Simulation summary

| Compound | Symmetry | System | Method | Result |
|---|---|---|---|---|
| Al2BiP | I-42d | carriers: holes, per-atom: 0.1 | r2SCAN | r2SCAN superconducting transition temperature at a doping of 0.1 holes per atom 12.8 K; superconducting Tc from an anisotropic r2SCAN calculation at a hole concentration of 0.1 per atom 13.0 K; r2SCAN electron-phonon coupling constant λ at a doping of 0.1 holes per atom 1.32; ω_log (r2SCAN, 0.1 holes/atom) 10.2 meV |
| Na2VO2F | C2/m, no. 12 | temperature: 300 | r2SCAN+U | relative weight of four-phonon processes in the scattering of heat-conducting phonons at 300 K (r2SCAN+U Boltzmann transport) 8.3 %; r2SCAN+U BTE phonon MFP at 50% thermal conductivity accumulation at 300 K 9.3 nm |
| RbNaNb2Se4 | R3m | - | r2SCAN+rVV10 | calculated energy band gap 0.8 eV |
| bismuth scandium sulfide BiScS3 | R3m, no. 160 | - | vdW-DF-cx | theoretical density 5.03 g/cm^3; decomposition energy (negative if stable) 68 meV atom⁻¹ |
| ordered SnTe0.5S0.5 | Pmn2_1, no. 31 | temperature: 900, bands: hse06, carriers: holes, doping: 19 | r2SCAN's bands fitted to HSE06's (with spin-orbit coupling) | HSE06 band gap of the underlying bands, including spin–orbit coupling 0.81 eV |
| Be6SiO8 | Pmn2_1, no. 31 | - | r2SCAN | cell volume per atom 8 Å³/atom |
| ZnGa2GeP4 | I-4, no. 82 | - | r2SCAN | theoretical density 4.15 g/cm^3; decomposition energy (negative if stable) 8 meV atom⁻¹; cohesion energy 3.47 eV atom⁻¹ |
| LaOSe | I4_1/acd, no. 142 | - | r2SCAN | G-modulus 41 GPa; elastic modulus 107 GPa |
| intermetallic AcMgAl3 | I-4m2, no. 119 | - | r2SCAN | G-modulus 43 GPa; elastic modulus 104 GPa |
| cesium aluminum antimonide Cs2Al7Sb5 | P-4m2, no. 115 | - | HSE06 | cell volume per atom 32 Å³/atom |
| magnesium iron hydride | Fm-3m, no. 225 | temperature: 300 | r2SCAN | c-axis κ_lat at 300 K from first-principles Boltzmann transport (r²SCAN) 7.50 W/m·K |
| PbTi2GeW2O12 | Pc | - | Meep, on r2SCAN with the gap of HSE06 | flat-lens zone efficiency η under 532 nm illumination 69 % |